Relaxed structures from a DFT study of Au on Ga's site at the Ga core of the perfect 60° dislocation in GaAs (F-43m)

They can include metastable forms and reference structures, such as a clean host or a free molecule. Learned potentials proposed many of the starting structures, and made any amorphous part.

The defect in the dipole's cell (As288AuGa287, charge -2), relaxed in r2SCAN:
576
Lattice="18.9511 -19.7375 -0.8986 22.6495 19.7375 0.508 0 0 16.0337" pbc="T T T"
As 23.015 -3.71 0.002
Ga 18.337 -2.88 -0.007
Ga 25.323 -2.87 0.001
Ga 23.179 -6.173 0.137
As 16.101 -3.754 0.085
As 20.639 -16.859 0.219
Ga 23.017 -16.026 0.212
As 23.186 -13.558 0.24
As 25.606 -10.274 0.229
Ga 20.922 -9.456 0.225
As 20.872 -6.994 0.162
As 27.959 -6.918 0.2
Ga 16.266 -6.195 0.226
As 30.346 -3.435 0.163
Ga 16.08 -16.051 0.293
As 16.264 -13.59 0.342
Ga 25.55 -12.764 0.252
Ga 18.565 -12.748 0.276
As 18.619 -10.289 0.273
Ga 27.953 -9.433 0.266
Ga 30.303 -5.979 0.263
Ga 14.064 -9.483 0.396
As 14.011 -7.058 0.396
Ga 11.645 -3.016 0.421
As 11.14 -0.64 0.386
As 11.782 -10.29 0.522
Ga 32.893 -2.693 0.484
Ga 9.475 -6.368 0.629
As 7.162 -7.048 0.734
As 40.433 -0.438 0.667
As 9.472 -3.984 0.75
Ga 35.767 0.443 0.768
Ga 5.168 -2.855 0.884
As 33.327 -0.301 0.922
As 36.418 2.864 0.89
Ga 34.432 7.038 0.985
As 5.706 -0.437 1.081
Ga 8.131 0.332 1.072
Ga 1.195 0.441 1.051
As 8.82 2.746 1.141
Ga 32.195 3.923 1.119
As 32.129 6.329 1.086
As 29.905 3.178 1.164
As 11.315 6.005 1.247
Ga 27.563 7.084 1.246
Ga 29.817 10.28 1.175
Ga 11.357 3.454 1.262
Ga 13.653 6.928 1.322
As 13.659 9.447 1.271
As 27.521 9.505 1.262
Ga 16.007 10.272 1.348
Ga 25.332 13.591 1.349
Ga 25.466 3.731 1.418
As 18.41 6.15 1.404
As 25.318 6.182 1.351
Ga 20.718 6.98 1.401
As 20.673 9.442 1.378
Ga 22.978 10.28 1.354
As 23.029 12.738 1.387
As 16.069 12.755 1.358
Ga 18.428 13.559 1.4
As 25.502 16.044 1.429
As 14.445 -0.542 1.541
As 16.255 2.836 1.456
As 23.219 2.862 1.494
Ga 18.561 3.684 1.484
As 18.627 16.02 1.462
Ga 20.996 16.862 1.472
As 21.358 -0.44 1.73
As 28.177 -0.39 1.673
Ga 16.676 0.387 1.66
Ga 23.616 0.419 1.704
Ga 30.135 0.917 1.933
As 19.52 -3.715 2.019
Ga 21.796 -2.88 1.976
As 26.61 -3.656 2.05
Ga 14.933 -2.928 2.072
Ga 28.967 -2.76 2.094
Ga 19.522 -16.026 2.231
Ga 22.032 -12.735 2.245
As 22.09 -10.27 2.231
Ga 24.42 -9.452 2.223
As 17.421 -7.011 2.23
As 24.388 -6.978 2.157
Ga 19.699 -6.17 2.158
Ga 26.716 -6.131 2.181
As 17.192 -16.883 2.274
As 19.704 -13.566 2.271
As 29.12 -10.313 2.289
Ga 17.481 -9.458 2.282
As 31.48 -6.88 2.302
Ga 15.171 -12.729 2.36
As 15.2 -10.291 2.385
Ga 12.87 -6.263 2.419
As 12.751 -3.849 2.404
Ga 33.862 -6.114 2.457
As 34.032 -3.641 2.488
Ga 10.639 -9.521 2.551
As 10.614 -7.12 2.606
Ga 36.457 -2.858 2.574
As 36.989 -0.431 2.676
Ga 39.351 0.418 2.673
Ga 6.075 -6.207 2.763
Ga 8.46 -3.093 2.797
As 6.158 -3.774 2.863
Ga 35.36 3.794 2.9
As 33.159 2.91 3.042
As 35.538 6.218 2.964
As 9.047 -0.725 3.099
As 2.265 -0.411 3.055
Ga 4.643 0.437 3.083
As 5.2 2.866 3.113
Ga 7.648 3.622 3.14
Ga 31.001 7.112 3.107
Au 32.077 0.354 3.153
Ga 28.796 3.925 3.22
As 7.758 6.115 3.162
As 28.711 6.333 3.231
Ga 10.138 6.896 3.23
As 30.966 9.518 3.157
As 12.668 2.708 3.305
Ga 12.49 10.332 3.253
Ga 26.398 10.307 3.287
As 26.426 12.745 3.336
Ga 13.145 0.237 3.423
As 26.627 2.901 3.412
Ga 14.99 3.638 3.417
As 14.88 6.124 3.35
As 21.889 6.158 3.409
Ga 17.211 6.966 3.395
Ga 24.171 7.003 3.36
As 17.183 9.441 3.362
As 24.116 9.454 3.351
Ga 19.512 10.265 3.382
As 19.572 12.73 3.405
Ga 21.901 13.566 3.401
Ga 24.428 16.892 3.448
As 19.772 2.858 3.513
Ga 22.05 3.699 3.486
As 22.096 16.025 3.47
As 17.901 -0.443 3.712
As 24.809 -0.43 3.746
Ga 20.164 0.41 3.7
Ga 27.049 0.458 3.692
As 23.017 -3.707 4.009
Ga 18.339 -2.878 4.002
Ga 25.324 -2.862 4.005
Ga 23.181 -6.169 4.144
As 16.102 -3.751 4.095
As 20.638 -16.859 4.228
Ga 23.016 -16.026 4.221
As 23.186 -13.558 4.249
As 25.608 -10.272 4.237
Ga 20.925 -9.452 4.233
As 20.874 -6.991 4.17
As 27.966 -6.914 4.206
Ga 16.269 -6.192 4.235
As 30.377 -3.419 4.168
Ga 16.104 -16.037 4.293
As 16.275 -13.581 4.347
Ga 25.55 -12.762 4.261
Ga 18.573 -12.742 4.284
As 18.623 -10.285 4.281
Ga 27.955 -9.429 4.274
Ga 30.309 -5.959 4.271
Ga 14.068 -9.477 4.404
As 14.014 -7.054 4.406
Ga 11.644 -3.015 4.43
As 11.138 -0.64 4.395
As 11.786 -10.28 4.534
Ga 32.967 -2.7 4.5
Ga 9.475 -6.368 4.638
As 7.162 -7.048 4.743
As 40.417 -0.43 4.685
Ga 35.98 0.443 4.704
As 9.471 -3.984 4.759
Ga 5.168 -2.855 4.892
As 33.692 -0.383 4.898
As 36.457 2.882 4.853
Ga 32.175 3.975 4.979
Ga 34.438 7.05 4.983
As 5.706 -0.437 5.089
Ga 8.131 0.332 5.081
Ga 1.185 0.441 5.066
As 8.819 2.746 5.149
As 32.131 6.366 5.092
Ga 30.572 0.745 5.236
As 29.932 3.119 5.166
Ga 29.818 10.279 5.184
Ga 11.356 3.455 5.271
As 11.315 6.006 5.255
Ga 13.653 6.929 5.33
Ga 27.572 7.077 5.26
As 13.659 9.448 5.279
As 27.523 9.5 5.277
Ga 25.47 3.731 5.4
As 18.41 6.15 5.412
As 25.322 6.182 5.357
Ga 20.718 6.981 5.408
As 20.672 9.443 5.386
Ga 16.006 10.275 5.357
Ga 22.978 10.28 5.363
As 23.029 12.738 5.396
As 16.064 12.758 5.371
Ga 18.422 13.563 5.413
Ga 25.331 13.592 5.357
As 25.501 16.045 5.437
As 14.445 -0.542 5.55
As 16.255 2.836 5.465
As 23.224 2.86 5.502
Ga 18.561 3.685 5.492
As 18.62 16.026 5.478
Ga 20.99 16.87 5.484
As 21.37 -0.438 5.745
As 28.396 -0.307 5.668
Ga 16.676 0.387 5.669
Ga 23.633 0.417 5.72
As 19.523 -3.715 6.028
As 26.616 -3.643 6.049
Ga 21.8 -2.879 5.984
Ga 14.933 -2.927 6.081
Ga 28.956 -2.717 6.058
Ga 19.527 -16.024 6.243
As 22.094 -10.266 6.239
Ga 24.423 -9.447 6.231
As 17.421 -7.014 6.239
As 24.394 -6.972 6.163
Ga 19.699 -6.17 6.167
Ga 26.723 -6.12 6.182
As 17.197 -16.881 6.282
As 19.708 -13.564 6.28
Ga 22.035 -12.733 6.255
As 29.119 -10.315 6.297
Ga 17.479 -9.462 6.29
As 31.48 -6.887 6.307
Ga 15.168 -12.739 6.364
As 15.197 -10.299 6.392
Ga 12.87 -6.263 6.428
As 12.75 -3.849 6.413
Ga 33.862 -6.132 6.485
As 34.026 -3.666 6.533
Ga 10.637 -9.52 6.559
As 10.613 -7.12 6.616
Ga 36.446 -2.853 6.591
As 36.996 -0.425 6.726
Ga 39.357 0.418 6.718
Ga 6.074 -6.207 6.772
Ga 8.459 -3.093 6.806
Ga 32.476 0.663 6.777
As 6.157 -3.774 6.871
Ga 35.426 3.761 6.882
As 33.145 3.042 6.984
As 35.532 6.196 6.961
As 9.045 -0.725 7.108
As 2.265 -0.41 7.065
Ga 4.642 0.438 7.092
As 5.2 2.866 7.122
Ga 7.648 3.622 7.148
Ga 30.995 7.113 7.111
Ga 28.801 3.871 7.163
As 7.758 6.114 7.17
As 28.723 6.292 7.24
Ga 10.138 6.896 7.239
As 30.964 9.519 7.169
As 12.667 2.708 7.313
Ga 12.489 10.328 7.261
Ga 26.397 10.309 7.295
As 26.425 12.746 7.345
Ga 13.143 0.237 7.43
As 26.618 2.916 7.412
Ga 14.989 3.638 7.425
As 14.88 6.124 7.358
As 21.888 6.158 7.416
Ga 17.21 6.966 7.402
Ga 24.171 7 7.364
As 17.183 9.441 7.37
As 24.117 9.453 7.359
Ga 19.512 10.265 7.391
As 19.573 12.73 7.412
Ga 21.901 13.567 7.41
As 19.773 2.857 7.519
Ga 22.052 3.701 7.488
As 22.096 16.026 7.477
Ga 24.428 16.893 7.457
Ga 27.144 0.504 7.617
As 17.901 -0.444 7.72
As 24.89 -0.414 7.742
Ga 20.164 0.409 7.706
As 23.027 -3.699 8.017
Ga 18.338 -2.879 8.01
Ga 25.336 -2.855 8.006
As 16.102 -3.753 8.103
As 20.642 -16.858 8.239
Ga 23.019 -16.024 8.232
As 25.609 -10.27 8.245
Ga 20.926 -9.45 8.241
As 20.878 -6.988 8.178
As 27.964 -6.911 8.212
Ga 16.267 -6.195 8.243
Ga 23.186 -6.164 8.15
As 30.344 -3.421 8.164
Ga 16.107 -16.042 8.298
As 23.188 -13.557 8.258
Ga 25.551 -12.761 8.269
Ga 18.571 -12.744 8.291
As 18.623 -10.285 8.289
Ga 27.955 -9.428 8.281
Ga 30.308 -5.968 8.273
As 16.27 -13.584 8.355
Ga 14.066 -9.483 8.411
As 14.012 -7.059 8.413
Ga 11.644 -3.015 8.438
As 11.137 -0.64 8.403
As 11.784 -10.293 8.538
Ga 32.889 -2.713 8.512
Ga 9.474 -6.368 8.647
As 40.436 -0.437 8.709
Ga 35.879 0.442 8.72
As 7.162 -7.048 8.753
As 9.471 -3.985 8.768
As 33.464 -0.289 8.791
Ga 5.167 -2.855 8.901
As 36.448 2.866 8.871
Ga 32.155 3.952 9.017
Ga 34.442 7.035 8.984
As 5.703 -0.437 9.1
Ga 8.129 0.332 9.09
Ga 1.197 0.442 9.083
As 32.132 6.348 9.09
As 8.818 2.745 9.158
As 29.908 3.124 9.179
Ga 29.816 10.28 9.193
Ga 11.355 3.454 9.28
As 11.314 6.005 9.264
Ga 13.652 6.927 9.339
Ga 27.574 7.07 9.252
As 13.659 9.446 9.288
As 27.524 9.494 9.28
Ga 25.464 3.732 9.41
As 18.409 6.149 9.419
As 25.322 6.182 9.364
Ga 20.717 6.981 9.415
As 20.672 9.443 9.394
Ga 16.009 10.264 9.372
Ga 22.978 10.28 9.37
As 16.072 12.743 9.386
As 23.028 12.738 9.403
Ga 18.427 13.56 9.423
Ga 25.331 13.594 9.365
As 25.501 16.046 9.446
As 16.254 2.835 9.472
As 23.222 2.859 9.506
Ga 18.56 3.684 9.498
As 18.624 16.023 9.486
Ga 20.995 16.864 9.496
As 14.443 -0.544 9.556
As 21.385 -0.437 9.742
As 28.293 -0.358 9.729
Ga 16.673 0.386 9.674
Ga 23.654 0.418 9.701
As 19.524 -3.714 10.036
Ga 21.802 -2.878 9.989
As 26.614 -3.65 10.06
Ga 14.932 -2.929 10.088
Ga 28.967 -2.762 10.102
Ga 30.28 0.911 10.068
As 22.092 -10.267 10.248
Ga 24.423 -9.449 10.239
As 17.422 -7.014 10.247
As 24.392 -6.973 10.172
Ga 19.7 -6.17 10.174
Ga 26.721 -6.127 10.192
As 17.189 -16.884 10.291
Ga 19.524 -16.026 10.251
As 19.704 -13.565 10.288
Ga 22.033 -12.734 10.262
As 29.12 -10.313 10.305
Ga 17.479 -9.462 10.299
As 31.479 -6.881 10.314
Ga 15.172 -12.737 10.375
As 15.196 -10.298 10.401
Ga 12.869 -6.266 10.435
As 12.75 -3.851 10.42
Ga 33.859 -6.117 10.476
As 34.017 -3.636 10.524
Ga 10.639 -9.526 10.566
As 10.613 -7.125 10.623
Ga 36.449 -2.858 10.596
As 36.947 -0.425 10.722
Ga 39.331 0.418 10.711
Ga 6.074 -6.207 10.781
Ga 8.46 -3.093 10.814
As 6.158 -3.774 10.879
Ga 32.559 0.72 10.854
Ga 35.452 3.778 10.899
As 33.161 3.082 11.019
As 35.533 6.206 10.974
As 9.047 -0.725 11.115
As 2.266 -0.411 11.083
Ga 4.643 0.438 11.106
As 5.2 2.866 11.132
Ga 31.002 7.104 11.118
Ga 7.649 3.623 11.158
Ga 28.775 3.908 11.192
As 7.758 6.115 11.179
Ga 10.139 6.896 11.247
As 30.966 9.51 11.174
As 12.668 2.707 11.321
As 28.716 6.317 11.25
Ga 12.491 10.329 11.269
Ga 26.397 10.307 11.297
Ga 13.144 0.235 11.439
As 26.607 2.913 11.426
Ga 14.99 3.637 11.434
As 14.88 6.122 11.367
As 21.887 6.157 11.422
Ga 17.212 6.96 11.413
Ga 24.169 7.001 11.371
As 17.186 9.434 11.382
As 24.116 9.453 11.365
Ga 19.513 10.263 11.4
As 19.575 12.729 11.423
As 26.425 12.744 11.35
Ga 21.903 13.565 11.42
As 19.77 2.856 11.525
Ga 22.048 3.699 11.495
As 22.097 16.024 11.49
Ga 24.429 16.893 11.467
As 17.9 -0.446 11.721
Ga 20.163 0.408 11.702
Ga 27.061 0.492 11.684
As 24.831 -0.431 11.762
As 23.02 -3.706 12.025
Ga 18.337 -2.88 12.017
Ga 25.329 -2.866 12.019
As 16.101 -3.754 12.11
As 20.633 -16.86 12.249
Ga 23.014 -16.026 12.24
Ga 20.924 -9.453 12.25
As 20.875 -6.991 12.187
As 27.961 -6.916 12.223
Ga 23.183 -6.169 12.16
As 30.343 -3.433 12.194
Ga 16.106 -16.044 12.312
As 23.185 -13.558 12.266
Ga 25.55 -12.763 12.278
Ga 18.569 -12.745 12.301
As 18.62 -10.287 12.298
As 25.607 -10.272 12.254
Ga 27.954 -9.433 12.291
Ga 16.267 -6.196 12.251
Ga 30.307 -5.982 12.288
As 16.267 -13.586 12.366
Ga 14.065 -9.485 12.421
As 14.011 -7.06 12.422
Ga 11.644 -3.017 12.446
As 11.139 -0.641 12.411
As 11.783 -10.294 12.549
Ga 32.89 -2.736 12.527
Ga 9.474 -6.37 12.654
As 40.397 -0.43 12.717
Ga 35.888 0.437 12.749
As 7.162 -7.052 12.76
As 9.47 -3.986 12.775
As 33.475 -0.316 12.826
Ga 5.17 -2.855 12.909
As 36.447 2.864 12.888
Ga 34.441 7.033 13.005
As 5.712 -0.438 13.107
Ga 8.135 0.333 13.098
Ga 1.175 0.442 13.09
Ga 32.143 3.956 13.068
As 32.129 6.35 13.107
As 8.821 2.746 13.166
As 29.897 3.122 13.188
Ga 29.818 10.274 13.202
Ga 11.357 3.454 13.287
As 11.316 6.005 13.272
Ga 13.654 6.927 13.347
Ga 27.563 7.084 13.267
As 13.659 9.447 13.295
As 27.521 9.503 13.288
Ga 25.456 3.736 13.428
As 18.411 6.146 13.429
As 25.317 6.185 13.373
Ga 20.718 6.978 13.424
As 20.674 9.44 13.402
Ga 16.007 10.27 13.373
Ga 22.979 10.277 13.379
As 23.031 12.735 13.411
As 16.068 12.755 13.383
Ga 18.426 13.563 13.43
Ga 25.333 13.591 13.371
As 16.255 2.835 13.48
As 23.214 2.861 13.515
Ga 18.561 3.681 13.508
As 18.619 16.027 13.497
As 25.505 16.042 13.452
Ga 20.989 16.867 13.502
As 14.446 -0.543 13.564
As 21.352 -0.444 13.748
As 28.273 -0.358 13.747
Ga 16.677 0.385 13.681
Ga 23.607 0.417 13.716
As 19.52 -3.718 14.044
Ga 21.797 -2.883 13.999
As 26.605 -3.654 14.072
Ga 14.932 -2.929 14.096
Ga 28.954 -2.767 14.126
Ga 30.267 0.907 14.096
Ga 24.421 -9.452 14.248
As 24.389 -6.976 14.182
Ga 19.697 -6.173 14.183
Ga 26.719 -6.132 14.204
As 17.178 -16.886 14.308
Ga 19.515 -16.028 14.262
As 19.701 -13.567 14.298
Ga 22.031 -12.736 14.271
As 22.09 -10.269 14.256
As 29.119 -10.315 14.315
Ga 17.477 -9.465 14.308
As 17.419 -7.016 14.256
As 31.479 -6.886 14.326
Ga 15.166 -12.74 14.387
As 15.194 -10.301 14.41
Ga 12.869 -6.265 14.444
As 12.75 -3.851 14.429
Ga 33.86 -6.123 14.482
As 34.018 -3.648 14.535
Ga 10.637 -9.523 14.576
As 10.613 -7.123 14.631
Ga 36.441 -2.851 14.607
Ga 39.3 0.418 14.734
Ga 6.075 -6.207 14.787
Ga 8.461 -3.093 14.822
As 36.9 -0.414 14.775
As 6.159 -3.774 14.888
Ga 32.546 0.699 14.91
Ga 35.443 3.766 14.923
As 35.528 6.199 14.99
As 9.048 -0.725 15.124
As 2.271 -0.414 15.077
Ga 4.647 0.438 15.106
As 5.201 2.866 15.138
As 33.153 3.067 15.051
Ga 31.001 7.1 15.142
Ga 7.649 3.622 15.165
Ga 28.767 3.918 15.211
As 7.758 6.114 15.187
As 30.965 9.508 15.185
As 12.669 2.708 15.33
As 28.71 6.326 15.254
Ga 10.138 6.895 15.256
Ga 12.49 10.326 15.279
Ga 26.395 10.312 15.309
Ga 13.146 0.236 15.447
As 26.601 2.915 15.437
Ga 14.991 3.637 15.442
As 14.881 6.123 15.375
As 21.887 6.157 15.433
Ga 17.212 6.964 15.42
Ga 24.169 7 15.385
As 17.184 9.44 15.387
As 24.116 9.453 15.376
Ga 19.514 10.262 15.406
As 19.576 12.727 15.428
As 26.425 12.747 15.36
Ga 21.904 13.564 15.425
As 19.771 2.856 15.537
Ga 22.049 3.7 15.51
As 22.1 16.022 15.491
Ga 24.432 16.89 15.472
As 17.896 -0.446 15.734
Ga 20.158 0.408 15.72
Ga 27.003 0.484 15.679
As 24.786 -0.439 15.757
